Computed values

Task: estimate the r2SCAN with hybrid band edges result for amorphous Zr0.8Mg0.2O1.8 on monolayer MoS2 (remark: a learned potential made the glass; this method failed its lab check).
Answer: conduction-edge offset (insulator relative to the semiconductor) 2.257 eV and valence-edge offset (barrier for holes) 1.531 eV

Task: estimate the r2SCAN+rVV10 with HSE06 band edges result for the PtTe<sub>2</sub>/ZrNI vdW heterojunction (remark: this method failed a lab check: barrier for holes).
Answer: valence-band offset (bottom layer minus the top layer) -0.880 eV